Within transition-state theory on HSE06-D3(BJ)//r2SCAN+rVV10, butylphosphonic acid adsorbed on non-crystalline SiO2 with 4.1 surface OH groups per square nanometer (1.45 nm² cell, gas at 10 Pa) (remark: not checked against measurements; one patch of a glass that a learned potential made; the slab has a lower form) is found to have a log10 of the equilibrium fractional coverage by the intact molecule, ignoring reactions (250 °C) of -0.8.
Within HSE06 ΔSCF, an In atom (bonded to 4 O at 2.03 to 2.12 Å; 3.5 Å from the defect's centre; 4.9 Å into the amorphous In3GaZn2O8 from the interface) at an O vacancy with added 2 H (charge +2; 2.0 Å into the amorphous In3GaZn2O8 from the interface) in a stack of Al2O3 on In3GaZn2O8 (both amorphous) (remark: atoms' shifts narrowly missed their lab check; one small model of the interface; includes a wider rearrangement of the stack; the passivant doesn't stay bonded at the defect) is found to have a core-level In 3d binding-energy shift (relative to the mean line inside the amorphous In3GaZn2O8 without the defect) of 0.94 eV.
the gas-phase dissociative electron attachment e⁻ + In(tBu)3 → In(tBu)2⁻ + tBu was studied in ωB97M-V//ωB97X-D3(BJ) (remark: not checked against measurements), where its thermochemical threshold energy at 0 K equals 0.69 eV.
gaseous Zr(NEt2)2 (name: bis(diethylamido)zirconium) was studied in r2SCAN-D4//ωB97X-D3(BJ) (remark: a ground state's spin is unsure), where its electronic energy of the triplet relative to the singlet equals -0.04 eV.
A Ga atom (in C2H6Ga; bonded to 2 C, and to P of the surface) of reacted GaMe3 (split into C2H6Ga (on P) and CH3 (on In)) on pristine InP(110) (coverage 0.68 per nm²) was studied in r2SCAN+rVV10 (remark: other products may be lower), where its bond length Ga-C equals 1.96 Å, its bond length Ga-P (to the surface) equals 2.31 Å and its height above the adsorbate-free surface's top heavy atom equals 1.1 Å.
a shorted capacitor of polar (Pca21) Hf0.5Zr0.5O2 (111) between Ru(0001) electrodes (6 cation planes thick, ordered alloy, hcp Ru strained to fit the film, abrupt single-domain model, polarization counted from cubic fluorite, with Si in place of all the outermost cations at its top interface, at the top electrode) was studied in r2SCAN+rVV10 (remark: this method missed its lab check; includes any change in the interface's bonding), where its change in the electron barrier on polarization switching (pointing away from the electrode minus toward it) equals -0.63 eV, its change in the electron barrier on polarization switching (pointing away from the electrode minus toward it, scaled to a thick film) equals -0.53 eV and its effective screening length equals -0.073 Å.
Within ωB97M(2) with measured sublimation enthalpies, the reaction 2 Al(CH3)2Cl(g) + 1/3 [CuI]3(g) → Cu(s) + Al(CH3)2I(g) + Al(CH3)Cl2(g) + CH3(g) (remark: the same calculation in ωB97M-V missed its lab check) is found to have a reaction enthalpy at 298 K of 1.36 eV.
Within ωB97M-V/SMD//B3LYP-D4, the aqueous cleavage of the Si-Si bond of Si(BH3⁻)(SiH3)(OH)-SiH3 (a cluster model of silicon with boron) by water (3 further explicit waters, in pure water, direct path with no adduct) (remark: this method missed its lab check) is found to have a Gibbs energy barrier at 25 °C (largest rise from the reactants or any minimum reached first) of 110.2 kJ/mol and a log10 of the Eyring rate per bond in s⁻¹ (25 °C, in pure water) of -6.5.
Within r2SCAN, interstitial O in amorphous In-Ga-Zn oxide (In:Ga:Zn = 4:1:1) (charge -2, as an oxide ion, with O bonded to Ga at 1.94 Å, In at 2.14 Å, In at 2.14 Å) (remark: a learned potential made the glass) is found to have a highest harmonic wavenumber of the defect's atoms, with the host held of 536 cm-1 and a Bader charge of that O of -1.30 e.
Within PBEsol on r2SCAN geometries, magnesium impurity atoms dissolved in TiSi2 (space group Fddd) (rich limits set by the pure elements or spontaneous vacancies, ignoring other compounds) (remark: the same calculation in r2SCAN missed its lab check) is found to have an equilibrium activation energy of diffusion by Si vacancies, from its most stable site (Ti-rich) of 2.57 eV and an equilibrium activation energy of diffusion by Si vacancies, from its most stable site (Si-rich) of 4.42 eV.
An O atom (bonded to 1 In, 1 Ga and 1 Zn at 1.80 to 2.07 Å) in InGaZnO4 (amorphous, quench rate = 270 K/ps) (defect-free, quenched sample 7) was studied in r2SCAN (remark: such values missed their lab check; a learned potential made the glass), where its quadrupole coupling C_Q of ¹⁷O equals 4.94 MHz and its field-gradient asymmetry η equals 0.23.
Within RPBE, vacancy-trapped boron in Co (space group Fm-3m) (ferromagnetic, B next to 12 Co) is found to have a Bader charge of B of -0.41 e, a Bader volume of B of 10.0 Å³, a magnetic moment of B of 0.10 μB and a change in total magnetic moment from the perfect crystal of -3.2 μB.
Within r2SCAN with spin–orbit coupling, half-Heusler MgNiSb (r2SCAN structure) is found to have a product ρλ of resistivity and mean free path (constant mean free path) of 10.7 ×10⁻¹⁶ Ω m².
An ordered monolayer of the phosphonic acid C8H19O3P (R-PO(OH)2 → RPO3H* + H*, R = octyl, H* on a surface anion) on pristine (-111) facet of monoclinic-phase HfO2 (4.58 molecules per nm², 2 per cell) was studied in BEEF-vdW on rev-vdW-DF2 geometries (remark: this kind of calculation missed its lab check; such changes were mostly too negative; a proton has passed between the heads, so the equation gives their average form), where its change in work function on coating (the step in the vacuum level, with no band bending) equals -1.29 eV.
the bond scission of adsorbed BHF that gives BH* and F* on molybdenum (321) was studied in RPBE//rev-vdW-DF2, where its activation barrier from the adsorbed reactant equals 0.33 eV.
Within optB88-vdW//rev-vdW-DF2, the elementary step Ir(cyclo[CCH2CH2CHCHCH2CH2CH])(ads) → Ir(ads) + cyclo[CCH2CH2CHCHCH2CH2CH](ads) on the Ir(111) surface (remark: this method puts whole depositions too far uphill) is found to have a reaction energy (each species adsorbed separately) of 1.15 eV.
gaseous IrS2 (name: iridium disulfide) was studied in CCSD(T)//ωB97X-D3(BJ) (remark: not checked against measurements; a ground state's spin is unsure), where its adiabatic ionization energy (the cation is rearranged) equals 8.96 eV.
gaseous InH3(py) (name: trihydrido(pyridine)indium) was studied in binary-encounter-Bethe (BEB) theory on Hartree-Fock orbitals with an ωB97M-V threshold (remark: not checked against measurements), where its peak total electron-impact ionization cross section equals 16.8 Å² and its electron energy at the peak of the ionization cross section equals 75 eV.
interstitial hydrogen in amorphous gallium zinc oxide (Ga:Zn = 1:2) (156-atom sample no. 5) was studied in DD-PBE0 (remark: a learned potential made the glass; the activation energy is too high, to judge by measurements), where its long-range migration barrier from the deepest site (charge +1) equals 1.45 eV.
The reaction Si2H6(g) → SiH3* + SiH3* (dissociative adsorption) at the two atoms of one dimer (bare Si and bare Si) on Si(001)-(2×1) with spectator H adatoms and a single P atom in the closest equivalent top-layer site without a direct bond to the reaction site (no H on P, 2.36 nm² cell) was studied in r2SCAN+rVV10 (remark: not checked against measurements), where its adsorption energy before reaction (negative if bound) equals -0.47 eV and its reaction energy (from the separated reactants to the product) equals -2.70 eV.
Within harmonic transition-state theory on RPBE//rev-vdW-DF2, N2* ⟶ 2 N* on NbSi2(10-12) with Si termination is found to have a log10 of the forward rate constant in s⁻¹ (200 °C) of 1.0, a log10 of the forward rate constant in s⁻¹ (300 °C) of 2.9, a log10 of the forward rate constant in s⁻¹ (400 °C) of 4.1 and a log10 of the reaction probability per collision from the gas (300 °C) of -12.6.
Within HSE06, a Si vacancy with added 3 H near the interface of SiO2 on the polar faces of 4H-SiC (3.2 Å into the 4H-SiC from interface 1, the Si face, (0001), of 4H-SiC against SiO2) (remark: one site in one model; the defect moves or rebonds away from this site; not checked against measurements) is found to have a binding energy (positive if bound) relative to 3 free H atoms (charge +1 before and after) of 9.73 eV, a binding energy (positive if bound) relative to 3 free H atoms (charge 0 before and after) of 12.37 eV, a binding energy (positive if bound) relative to 3 free H atoms (Fermi level at the VBM of 4H-SiC) of 8.92 eV and a binding energy (positive if bound) relative to 3 free H atoms (Fermi level at mid-gap of 4H-SiC) of 11.82 eV.
Within r2SCAN, wurtzite AlN with Zn on 4.17% of the cation sites and Hf on 4.17% of the cation sites (stress-free, one quasi-random Al44Zn2Hf2N48 cell, single domain) (remark: not checked against measurements) is found to have a piezoelectric constant e33 of 1.58 C/m², a piezoelectric constant e31 of -0.59 C/m², a piezoelectric constant e15 of -0.30 C/m² and a piezoelectric constant e31,f of a clamped film of -1.09 C/m².
gaseous CoO (10 Pa in 100 Pa of N2) was studied in unimolecular rate theory on r2SCAN-D4//PBE0-D3(BJ) (remark: the same calculation in ωB97M-V missed its lab check on main-group rates), where its log10 of an upper bound on the total one-step unimolecular decomposition rate in s⁻¹ (100 °C) equals -53.5, its log10 of an upper bound on the total one-step unimolecular decomposition rate in s⁻¹ (200 °C) equals -40.8, its log10 of an upper bound on the total one-step unimolecular decomposition rate in s⁻¹ (300 °C) equals -32.5 and its log10 of an upper bound on the total one-step unimolecular decomposition rate in s⁻¹ (400 °C) equals -26.7.
Within ωB97M-V/C-PCM//B3LYP-D4, the aqueous cleavage of the Si-F bond of Si(SiH3)3-F (a cluster model of silicon after a halogen's etch) by water (helped by HF) (3 further explicit waters, etchant at 1 mol/L, associative path) (remark: this method missed its lab check) is found to have a Gibbs energy of the reactant complex relative to the separated reactants (25 °C) of 33.3 kJ/mol, a Gibbs energy of the intermediate relative to the separated reactants (adduct, 25 °C) of 48.4 kJ/mol, a Gibbs energy of the second transition state relative to the separated reactants (Si-F breaks and H transfer, 25 °C) of 80.1 kJ/mol and a Gibbs energy of the product complex relative to the separated reactants (25 °C) of 59.8 kJ/mol.
Within ωB97M-V//ωB97X-D3(BJ), gaseous MoMe⁻ (quintet, anion of: methylmolybdenum) is found to have an electronic energy of the septet relative to the quintet of 0.37 eV.
the Si-Si bond-breaking attack of OH⁻(aq) on the SiH(SiH3)F-SiH3 cluster model of silicon (3 further explicit waters, etchant at 1 mol/L, associative path) was studied in PBE0-D3(BJ)/SMD//B3LYP-D4 (remark: this method missed its lab check; the change with temperature is unreliable; rough, as its top isn't a saddle), where its log10 of the Eyring rate per bond in s⁻¹ (80 °C, 1 mol/L of etchant) equals 5.7.
Sb on Hf's site in HfSiO4 (space group I41/amd) was studied in HSE06, where its distance from the Sb atom to its nearest neighbour, O (charge +1) equals 2.04 Å, its displacement of the Sb atom from the lattice site (charge +1) equals 0.00 Å, its distance from the Sb atom to its nearest neighbour, O (charge -1) equals 2.22 Å and its displacement of the Sb atom from the lattice site (charge -1) equals 0.00 Å.
Within r2SCAN+rVV10//rev-vdW-DF2, MoF4 adsorbed on the (110) facet of Mo3Si with Si as the terminating layer (remark: the same calculation in rev-vdW-DF2 missed its lab check; a bond is so stretched that an adsorbate may be little more than its pieces) is found to have an adsorption energy (negative if bound) of -3.32 eV and a formation energy (against Mo(s), HF(g) and H2(g)) of -3.33 eV.
Within rev-vdW-DF2//r2SCAN+rVV10, the reaction [C6H17N2Si]* + Hf(NMe2)4 → NMe2* + [C6H17N2Si]Hf(NMe2)3* (Hf(NMe2)4 = tetrakis(dimethylamido)hafnium) at a full inhibitor layer of bis(dimethylamino)dimethylsilane (bound by SiMe2(NMe2)2 → SiC6H17N2* + ½ H2; 1.9 per nm²) on bare Ru(0001) surface (1.57 nm² cell) (remark: not checked against measurements; from a constrained structure, not a true saddle) is found to have a transition-state energy (relative to the separated reactants) of 2.07 eV and an activation barrier (from the adsorbed state) of 2.65 eV.
Within r2SCAN+rVV10, HfI4 adsorbed on a full inhibitor layer of 3-hexyne (bound by hexyne → C6H9* + ½ H2; 3.4 per nm²), less one molecule per cell, on bare W(110) surface (1.48 nm² cell) (remark: not checked against measurements) is found to have a molecular adsorption energy (negative if bound) of -0.88 eV.
bulk InAs (F-43m) in which Si substitutes for 6.25% of the In (N_Si = 1.1×10²¹ cm⁻³) (periodic array of neutral dopants, at the undoped r2SCAN+rVV10 lattice, no spin-orbit coupling) was studied in LAK on r2SCAN geometries (remark: the same calculation in HSE06 missed its lab check; the sampled k-points may miss some valleys), where its Fermi level above the valence band edge equals 1.746 eV, its rise of the absorption edge equals 1.264 eV, its optical effective mass of the electrons equals 0.281 m_e and its unscreened plasma energy equals 2.34 eV.